DFT results

With r2SCAN+rVV10, we obtain for C10H8N2O4 (C2/c) an E(VB) − E(VB−1) of 0.00 eV.
With r2SCAN, we obtain for triclinic LaVN₃ (P1) a stiffness matrix element C24 of 42.8 GPa, a stiffness matrix element C25 of 4.4 GPa, a stiffness matrix element C26 of 18.4 GPa, a stiffness matrix element C34 of 32.3 GPa, a stiffness matrix element C35 of 35.4 GPa and a stiffness matrix element C36 of -8.8 GPa.
With r2SCAN, we obtain for cubic DyTl₃ (Pm3̄m) an unscreened Drude plasma energy of 6.51 eV, a lowest bulk plasmon energy of 10.90 eV, a quasi-static Q_LSPR (−ε1/ε2) at 633 nm of 1.0, a solar absorptance of an opaque sample of 24 %, a luminous transmittance T_lum for a 10 nm thin film of 24 % and an average interband ε₂ between 800 and 2500 nm of 49.
With r2SCAN, we obtain for NdFe4P12 (Im-3) an Im ε_inter at ħω = 0.5 eV of 16, an Im ε_inter at ħω = 0.75 eV of 4.9, an Im ε_inter at ħω = 1 eV of 3.7, an Im ε_inter at ħω = 1.25 eV of 1.6, an Im ε_inter at ħω = 1.5 eV of 2.9 and an Im ε_inter at ħω = 2 eV of 14.
Calculations on tetragonal Rh₂TiGe (I4/mmm) with r2SCAN yield a spectral reflectance R(λ) at 450 nm of 56 %, a spectral reflectance R(λ) at 550 nm of 52 %, a spectral reflectance R(λ) at 633 nm of 53 % and a spectral reflectance R(λ) at 650 nm of 52 %.
With r2SCAN, we obtain for tetragonal TiNb₅Sb₂ (P4̄m2) an average interband ε₂ between 800 and 2500 nm of 46.
With HSE06, we obtain for monoclinic Li₄RaB₂N₄ (C2/c) a theoretical E_gap of 3.72 eV.
Calculations on ScCoSi2 (Pnma) with r2SCAN yield a Vzz(Sc) of -1.89 ×10²¹ V/m², a (Vxx − Vyy)/Vzz at the Sc site of 0.43, a Sc quadrupolar coupling constant CQ (absolute value) of 10.1 MHz, a Sc NQR frequency ν_NQR (highest line) of 2.12 MHz, a Vzz(Co) of -2.43 ×10²¹ V/m² and a (Vxx − Vyy)/Vzz at the Co site of 0.56.